Computed values

Calculations on the (001) surface of Nb2WMo8 (C2/m) (13.6 Å film) with rev-vdW-DF2 (remark: doubtful: it includes the strain energy of another functional's geometry) yield a surface energy of 3.44 J/m2.
Calculations on the (010) surface of MgCd4SeTe4 (Cm) (9.1 Å film) with HSE06 yield a surface energy of 0.26 J/m2.
With PBEsol, we obtain for a (111)-oriented surface of Ir₆Al₂B (Fm-3m) (13.6 Å thin film) a surface energy of 2.50 J/m2.
Calculations on the (010) surface of Ca3YZr2N6 (C2/m) (15.1 Å film) with HSE06 (remark: doubtful: it includes the strain energy of another functional's geometry) yield a surface energy of 1.92 J/m2.
With LDA, we obtain for a (100)-oriented surface of HfTi₂Si₂ (P4/mbm) (10.3 Å thin film) (remark: doubtful: it includes the strain energy of another functional's geometry) a surface energy of 2.71 J/m2.
With LDA, we obtain for a (010)-oriented surface of IrIn (C2/m) (4.4 Å thin film) (remark: doubtful: it includes the strain energy of another functional's geometry) a surface energy of 1.61 J/m2.
Calculations on the (110) surface of NbIr4Al5 (P4/mmm) (4.2 Å film) with r2SCAN+SOC (remark: doubtful: it includes the strain energy of another functional's geometry) yield a surface energy of 2.17 J/m2.
With PBEsol, we obtain for a (100)-oriented surface of ZrMoSi (Pnma) (10.4 Å thin film) a surface energy of 3.11 J/m2.